First-principles data

PdSiS3 (#12)
functional: rev-vdW-DF2
magnetic moment: 0.0 μB per atom

Ag3MnNO3F6 (#1)
functional: r2SCAN
volume: 13 Å³ per atom

Ge2MoN4 (#11)
functional: r2SCAN
density: 6.16 g/cm³
energy above competing phases: 64 meV/atom
cohesive energy: 4.88 eV/atom
states at Fermi level: 0.11 per eV per atom

Ga9O8 (C2/m)
functional: r2SCAN
volume: 13 Å³ per atom

Ni2Fe3AlO8 (Imma)
functional: r2SCAN
density: 5.18 g/cm³
energy above competing phases: 31 meV/atom
cohesive energy: 5.38 eV/atom

InCu6 (#156)
functional: r2SCAN
magnetic moment: 0.0 μB per atom

Al2Fe2Mn2MoTa (#166)
functional: r2SCAN
largest atomic moment: 2.75 μB
magnetisation: 0.00 T
size of the spin polarisation at Fermi level: 0.00 %
lead of parallel spins over the best other order: -57.8 meV per magnetic atom

Fe2CuO2F4 (#136), couplings: orders-hse06, transition: Néel, kelvin: 300
functional: HSE06 fit to orders, Monte Carlo
remark: classical, and 374 K with the quantum factor
Néel temperature by the fit to orders in HSE06: 203 K

SnCdCu2Te3Se (#8)
functional: HSE06
calculated band gap: 0.7 eV

Ca3Fe4Sn13 (Pm-3n), (110) surface
functional: r2SCAN
remark: perhaps lowered by a distortion
surface energy: 0.6 J/m²

LaRhAl4Si2 (P4/mmm)
functional: r2SCAN
density: 4.64 g/cm³
energy above competing phases: -48 meV/atom
cohesive energy: 4.82 eV/atom
states at Fermi level: 0.30 per eV per atom

CoSrGe (#109)
functional: r2SCAN
remark: not an altermagnet
spin polarisation of a current along its best direction: 0.00 %
largest altermagnetic splitting: 0.00 eV
mean altermagnetic splitting: 0.000 eV

Nb2TiO4 (#12)
functional: r²SCAN+U
formation energy: -2.7 eV per atom

Rh2Co2Fe (#83)
functional: r2SCAN
magnetic moment: 1.8 μB per atom

Fe3As (#194), (0001) face
functional: r2SCAN
work function: 4.4 eV

Ni9Ge (#166)
functional: r2SCAN
density: 9.29 g/cm³
energy above competing phases: 15 meV/atom
cohesive energy: 4.66 eV/atom
states at Fermi level: 1.05 per eV per atom

HfMnNiZn2Ge4 (P3m1)
functional: r2SCAN
volume: 18 Å³ per atom

WLaSr3N5 (#14)
functional: r2SCAN
calculated band gap: 2.0 eV

FeCN3H6S2 (#2)
functional: r²SCAN+rVV10
magnetic moment: 0.0 μB per atom

Be4SiN4 (#186)
functional: r2SCAN
shear modulus: 172 GPa
Young's modulus: 412 GPa

Fe4Ag2S7 (#4)
functional: r2SCAN
magnetic moment: 0.0 μB per atom

Y4B (#63)
functional: r2SCAN
volume: 27 Å³ per atom

MnS (#166)
functional: r²SCAN+rVV10
gain of the lowest order found, collinear or not, over the try's own: 0.0 meV per magnetic atom
gain of a non-collinear order with the crystal held: 2.3 meV per magnetic atom
gain of a non-collinear order over the lowest collinear one: 0.0 meV per magnetic atom
gain of a non-coplanar order over the lowest flat or collinear one: 0.0 meV per magnetic atom
lead of the lowest order, collinear or not, over parallel spins: 281 meV per magnetic atom
magnetisation with spins free to turn: 0.00 T

WAl2O5 (#58)
functional: r2SCAN
density: 5.59 g/cm³
energy above competing phases: 90 meV/atom
cohesive energy: 6.44 eV/atom

CuLi3Te2 (#115)
functional: r²SCAN+rVV10
volume: 21 Å³ per atom

BAsO3Se (#4)
functional: r²SCAN+rVV10
calculated band gap: 2.1 eV

WZnS4 (#23)
functional: r²SCAN+rVV10
calculated least direct gap: 1.92 eV

Ge2O7B2 (#5)
functional: AFQMC on cohesion (against r²SCAN)
correction by AFQMC to the cohesive energy: -0.01 eV per atom

RuFeVGe (#216), double counting: fixed, bands: r2scan, kelvin: 600
functional: r²SCAN+DMFT at 600 K with a fixed double counting, paramagnetic
paramagnet's gap by DMFT: 0.0 eV
paramagnet's largest lasting local moment along one axis by DMFT: 0.99 μB
largest instantaneous local moment along one axis by DMFT: 1.87 μB

Cr2MnO6 (#136)
functional: r²SCAN+U
volume: 9 Å³ per atom

InAl3N4 (P21)
functional: r2SCAN
volume: 12 Å³ per atom

MoHfN (#129)
functional: r2SCAN
density: 12.15 g/cm³
energy above competing phases: 35 meV/atom
cohesive energy: 6.87 eV/atom
states at Fermi level: 0.35 per eV per atom